{"formula": "CuAl2-type AuPb2", "xc": "SCAN", "electronic density of states near the Fermi level (within about 0.2 eV) [states/eV per atom]": 0.353}
{"formula": "ordered Mn3Sn0.5Ge0.5C", "sg": "P4/mmm", "case": "-1.5% isotropic strain within the (001) plane", "xc": "PBE", "electronic density of states near the Fermi level (within about 0.2 eV) [states/eV per atom]": 0.701, "spin polarisation of the electronic states near the Fermi level [%]": -38.93, "maximum site-projected spin moment [Bohr magnetons]": 1.089}
{"formula": "S2Se2TiW", "sg": "P-6m2", "xc": "r2SCAN", "electronic density of states near the Fermi level (within about 0.2 eV) [states/eV per atom]": 0.111}
{"formula": "B2C2Cd3Ge3", "sg": "P-6m2", "xc": "PBE", "electronic density of states near the Fermi level (within about 0.2 eV) [states/eV per atom]": 0.330}
{"formula": "AuZn3", "sg": "Pm-3m", "xc": "PBEsol", "electronic density of states near the Fermi level (within about 0.2 eV) [states/eV per atom]": 0.242, "average band velocity magnitude at E_F [10⁵ m/s]": 13.37, "isotropic shear modulus μ (Hill approximation) [GPa]": 24.74, "isotropic Young's modulus in the Voigt–Reuss–Hill (VRH) scheme [GPa]": 69.36, "stiffness matrix element C11 [GPa]": 149.4, "stiffness matrix element C12 [GPa]": 102.0}
{"formula": "CuRh", "sg": "Pm-3m", "xc": "RPBE", "electronic density of states near the Fermi level (within about 0.2 eV) [states/eV per atom]": 1.265, "average band velocity magnitude at E_F [10⁵ m/s]": 3.226, "spin polarisation of the electronic states near the Fermi level [%]": -35.87, "maximum site-projected spin moment [Bohr magnetons]": 0.792}
{"formula": "AlAsB3N3", "sg": "P3m1", "xc": "r2SCAN+rVV10", "electronic density of states near the Fermi level (within about 0.2 eV) [states/eV per atom]": 0.198}
{"formula": "β-Ge2Mo", "case": "+1% isotropic strain within the (001) plane", "xc": "PBE", "electronic density of states near the Fermi level (within about 0.2 eV) [states/eV per atom]": 0.240, "average band velocity magnitude at E_F [10⁵ m/s]": 3.762, "total energy per atom referenced to zero strain [meV atom⁻¹]": 3.277, "avg. in-plane stress (+ = tension) [GPa]": 3.528}
{"formula": "AgCu2In", "sg": "P3m1", "xc": "vdW-DF-cx", "remark": "doubtful", "electronic density of states near the Fermi level (within about 0.2 eV) [states/eV per atom]": 0.278}
{"formula": "AlAuSe5Y2", "sg": "P3m1", "xc": "rev-vdW-DF2", "electronic density of states near the Fermi level (within about 0.2 eV) [states/eV per atom]": 0.141}
{"formula": "antifluorite Be2Si", "case": "(001) biaxial strain, ε_∥ = +1%, ε_⊥ = 0", "xc": "PW91", "electronic density of states near the Fermi level (within about 0.2 eV) [states/eV per atom]": 0.135}
{"formula": "WReSe4", "case": "sheet, +1.2% biaxial strain in its plane", "xc": "r2SCAN+rVV10", "electronic density of states near the Fermi level (within about 0.2 eV) [states/eV per atom]": 0.331}
{"formula": "NbS3Se3W2", "case": "freestanding sheet", "xc": "PBEsol", "electronic density of states near the Fermi level (within about 0.2 eV) [states/eV per atom]": 0.404}
{"formula": "Li2MnCoP2", "sg": "P-4m2", "case": "+1% biaxial strain in the (001) plane, other dimensions held", "xc": "PBE", "electronic density of states near the Fermi level (within about 0.2 eV) [states/eV per atom]": 0.531, "total energy per atom referenced to zero strain [meV atom⁻¹]": 1.773, "avg. in-plane stress (+ = tension) [GPa]": 2.054}
{"formula": "AsFeNa", "sg": "P4/nmm", "case": "(001) biaxial strain, ε_∥ = +2.4%, ε_⊥ = 0", "xc": "PBE", "electronic density of states near the Fermi level (within about 0.2 eV) [states/eV per atom]": 0.481}
{"formula": "Fe2Ni", "sg": "Fm-3m", "xc": "revPBE", "electronic density of states near the Fermi level (within about 0.2 eV) [states/eV per atom]": 1.157, "average band velocity magnitude at E_F [10⁵ m/s]": 2.511, "spin polarisation of the electronic states near the Fermi level [%]": -78.07, "maximum site-projected spin moment [Bohr magnetons]": 2.892}
{"formula": "Ga2NP", "sg": "P3m1", "case": "(0001) biaxial strain, ε_∥ = +2%, ε_⊥ = 0", "xc": "SCAN", "electronic density of states near the Fermi level (within about 0.2 eV) [states/eV per atom]": 0.068}
{"formula": "Tc2N3F3", "sg": "C2", "xc": "PBE", "remark": "doubtful", "electronic density of states near the Fermi level (within about 0.2 eV) [states/eV per atom]": 0.119}
{"formula": "ordered Ta1.5Nb1.5Si2", "sg": "Amm2", "case": "+1.6% isotropic strain within the (001) plane", "xc": "r2SCAN", "electronic density of states near the Fermi level (within about 0.2 eV) [states/eV per atom]": 0.581, "total energy per atom referenced to zero strain [meV atom⁻¹]": 9.442, "avg. in-plane stress (+ = tension) [GPa]": 5.930}
{"formula": "AlBi2HfTl", "sg": "P-4m2", "xc": "PBEsol", "electronic density of states near the Fermi level (within about 0.2 eV) [states/eV per atom]": 0.694, "stiffness matrix element C11 [GPa]": 54.04, "stiffness matrix element C12 [GPa]": 23.76, "stiffness matrix element C13 [GPa]": 18.30, "stiffness matrix element C33 [GPa]": 59.58, "stiffness matrix element C44 [GPa]": -4.20}
{"formula": "CoSi2", "sg": "P6/mmm", "case": "at 4 GPa", "xc": "r2SCAN", "electronic density of states near the Fermi level (within about 0.2 eV) [states/eV per atom]": 0.854, "average band velocity magnitude at E_F [10⁵ m/s]": 3.996}
{"formula": "BGaSbTi6", "sg": "P-6", "case": "under an applied pressure of 12 GPa", "xc": "LDA", "electronic density of states near the Fermi level (within about 0.2 eV) [states/eV per atom]": 0.633}
{"formula": "S2V", "sg": "P-3m1", "xc": "r2SCAN+rVV10", "electronic density of states near the Fermi level (within about 0.2 eV) [states/eV per atom]": 0.735, "average band velocity magnitude at E_F [10⁵ m/s]": 3.070}
{"formula": "full-Heusler CrRu2Al", "sg": "Fm-3m", "xc": "PBEsol", "remark": "not the ground state", "electronic density of states near the Fermi level (within about 0.2 eV) [states/eV per atom]": 0.797, "average band velocity magnitude at E_F [10⁵ m/s]": 1.864, "spin polarisation of the electronic states near the Fermi level [%]": 84.71, "maximum site-projected spin moment [Bohr magnetons]": 1.194}
{"formula": "Ba2GaS6Sb", "sg": "Fm-3m", "xc": "PBEsol", "electronic density of states near the Fermi level (within about 0.2 eV) [states/eV per atom]": 0.453}
{"formula": "hcp Au", "sg": "P63/mmc", "case": "+1% biaxial strain in the (11-20) plane", "xc": "PBEsol+D3", "electronic density of states near the Fermi level (within about 0.2 eV) [states/eV per atom]": 0.311}
{"formula": "CoSiTi", "sg": "P-62m", "case": "[0001] axis strained uniaxially by -0.75%", "xc": "LDA", "electronic density of states near the Fermi level (within about 0.2 eV) [states/eV per atom]": 0.774}
{"formula": "YbScSb4", "sg": "Amm2", "xc": "LDA (VWN)", "electronic density of states near the Fermi level (within about 0.2 eV) [states/eV per atom]": 0.737}
{"formula": "CrNbO4", "sg": "I-4m2", "xc": "revTPSS", "electronic density of states near the Fermi level (within about 0.2 eV) [states/eV per atom]": 0.073, "spin polarisation of the electronic states near the Fermi level [%]": 72.18, "maximum site-projected spin moment [Bohr magnetons]": 2.784}
{"formula": "CdGe2Te3", "sg": "P-3m1", "xc": "PBE", "remark": "doubtful", "electronic density of states near the Fermi level (within about 0.2 eV) [states/eV per atom]": 0.095}
{"formula": "CoFe7", "sg": "Im-3m", "xc": "PBE", "electronic density of states near the Fermi level (within about 0.2 eV) [states/eV per atom]": 0.825, "spin polarisation of the electronic states near the Fermi level [%]": 29.70, "maximum site-projected spin moment [Bohr magnetons]": 2.361}
{"formula": "AgCuNb2", "sg": "P4mm", "xc": "PBEsol", "electronic density of states near the Fermi level (within about 0.2 eV) [states/eV per atom]": 0.867, "average band velocity magnitude at E_F [10⁵ m/s]": 3.536}